Simulation summary

ScZn2Al in Cmcm by DFT-r2SCAN -> electric field gradient V_zz at Sc 0.99 ×10²¹ V/m², η_Q(Sc) 0.52, magnitude of the Sc quadrupole coupling constant 5.29 MHz, highest-frequency Sc NQR line 1.10 MHz, electric field gradient V_zz at Zn 3.36 ×10²¹ V/m², η_Q(Zn) 0.66
CsNaPdSb2 in Cmcm by r2SCAN + SOC -> valence-band spin-splitting energy 0.00 meV, VB spin-splitting coefficient α 0.00 eV Å, conduction-electron spin splitting 0.00 meV, spin-splitting strength α in the conduction band 0.00 eV Å
C6N9Pr in Cmcm, No. 63 by DFT-r2SCAN -> c-axis electron effective mass 1.0 m0, electron m* (∥ b) 1.2 m0, electron effective mass along the a axis 3.3 m0
Na3O9P2Sb in P2_12_12_1, No. 19 by r2SCAN + SOC -> valence-band spin-splitting energy 0.00 meV, conduction-electron spin splitting 0.00 meV
AuBaCrTe3 in P2_1/m, No. 11 by r2SCAN+rVV10 -> magnitude of the Cr quadrupole coupling constant 3.60 MHz, highest-frequency Cr NQR line 1.90 MHz
Cl8CsPd2 in P2/m, No. 10 by r2SCAN+rVV10 -> spectral width of the hyperbolic regime 1.30 eV, average interband ε₂ between 800 and 2500 nm 1.7
PPdZr in P-62m, No. 189 by DFT-r2SCAN -> unscreened free-electron (Drude) plasma energy 2.92 eV, smallest principal Drude plasma energy ħω_p 2.73 eV, energy of the lowest plasmon mode 18.73 eV, solar absorptance of an opaque sample 51 %, visible light transmittance of a 10 nm film 28 %, spectral width of the hyperbolic regime 0.00 eV
monoclinic neodymium aluminum borate in C2/c, No. 15 by DFT-r2SCAN (remark: 4f levels left out) -> band gap pressure coefficient 6.3 meV/GPa, calculated change in band gap per unit volumetric strain -1.20 eV, calculated hydrostatic deformation potential of the lowest direct gap (dE/d ln V) -1.20 eV, B 189 GPa